{"compound": "Sn₂SeBr₂", "space_group": "R3̄m", "method": "HSE06+D3", "net spin moment [μ_B/atom]": 0.0}
{"compound": "ZrHCl", "space_group": "R3̄m", "method": "r²SCAN+rVV10", "net spin moment [μ_B/atom]": 0.0}
{"compound": "Cs₂AgAuS₂", "space_group": "C2/m", "method": "r²SCAN+rVV10", "net spin moment [μ_B/atom]": 0.0}
{"compound": "KHgSn", "space_group": "P6₃/mmc", "method": "r²SCAN+rVV10", "net spin moment [μ_B/atom]": 0.2}
{"compound": "Sc2Rh6C", "space_group": "Fm-3m", "method": "r²SCAN+rVV10", "net spin moment [μ_B/atom]": 0.0}
{"compound": "ordered Cs₀.₅K₀.₅IF₂", "space_group": "C2/c", "method": "r²SCAN+rVV10", "net spin moment [μ_B/atom]": 0.0}
{"compound": "Mg₃Hg₂In", "space_group": "Pmma", "method": "r²SCAN", "net spin moment [μ_B/atom]": 0.0}
{"compound": "BaMg2P2", "space_group": "P-3m1", "method": "r²SCAN", "net spin moment [μ_B/atom]": 0.0}
{"compound": "ordered Mg₀.₅Zn₀.₅Pd", "space_group": "P4/mmm", "method": "PBEsol", "net spin moment [μ_B/atom]": 0.0}
{"compound": "MgBeGa₂Te₅", "space_group": "P1", "method": "r²SCAN", "net spin moment [μ_B/atom]": 0.0}
{"compound": "α-Li₃Sb", "method": "r²SCAN+D4", "net spin moment [μ_B/atom]": 0.0}
{"compound": "K₂ZnF₄", "space_group": "I4/mmm", "method": "r²SCAN", "net spin moment [μ_B/atom]": 0.0}
{"compound": "CsI₂Br", "space_group": "R3m", "method": "r²SCAN+rVV10", "net spin moment [μ_B/atom]": 0.0}
{"compound": "KIrSnH₆", "space_group": "R3m", "method": "r²SCAN", "net spin moment [μ_B/atom]": 0.0}
{"compound": "Re₃BeAlSi₄", "space_group": "I4mm", "method": "HSE06", "net spin moment [μ_B/atom]": 0.0}
{"compound": "PoTe", "space_group": "Fm3̄m", "method": "r²SCAN", "net spin moment [μ_B/atom]": 0.0}
{"compound": "Li₄TaB₄", "space_group": "P3̄m1", "method": "r²SCAN", "net spin moment [μ_B/atom]": 0.0}
{"compound": "Rb₂MoO₃(SeO₃)", "space_group": "R3m", "method": "r²SCAN", "net spin moment [μ_B/atom]": 0.0}
{"compound": "Cs₂S", "space_group": "Fm3̄m", "method": "r²SCAN", "net spin moment [μ_B/atom]": 0.0}
{"compound": "Na₂Ca₃AgAs₃", "space_group": "Amm2", "method": "HSE06", "net spin moment [μ_B/atom]": 0.0}
{"compound": "α-CdCrO₄", "method": "r²SCAN+rVV10", "net spin moment [μ_B/atom]": 0.0}
{"compound": "RbNa₂Nb₃O₉", "space_group": "Cm", "method": "r²SCAN+rVV10", "net spin moment [μ_B/atom]": 0.0}
{"compound": "YNiGa", "space_group": "Pnma", "method": "r²SCAN", "net spin moment [μ_B/atom]": 0.0}
{"compound": "CsIn₂AsS₂", "space_group": "P4̄m2", "method": "r²SCAN+rVV10", "net spin moment [μ_B/atom]": 0.0}
{"compound": "Li₃PdHF₂", "space_group": "P4mm", "method": "r²SCAN", "net spin moment [μ_B/atom]": 0.0}
{"compound": "RbCd₄As₃", "space_group": "R3̄m", "method": "r²SCAN+rVV10", "net spin moment [μ_B/atom]": 0.0}
{"compound": "Ge(NH₂)₂", "space_group": "Pbcn", "method": "r²SCAN+rVV10", "net spin moment [μ_B/atom]": 0.0}
{"compound": "Nb₆AlSn", "space_group": "Pm3̄", "method": "r²SCAN", "remark": "the magnetic order is undecided", "net spin moment [μ_B/atom]": 0.2}
{"compound": "Rh₆CdAs₄", "space_group": "P6̄m2", "method": "r²SCAN", "net spin moment [μ_B/atom]": 0.0}
{"compound": "delafossite CuInO₂", "space_group": "R3̄m", "method": "optB86b-vdW", "net spin moment [μ_B/atom]": 0.0}
{"compound": "LiAlSb", "space_group": "P3̄m1", "method": "r²SCAN+rVV10", "net spin moment [μ_B/atom]": 0.0}
{"compound": "GeF₃", "space_group": "P2₁/m", "method": "PBE0", "net spin moment [μ_B/atom]": 0.0}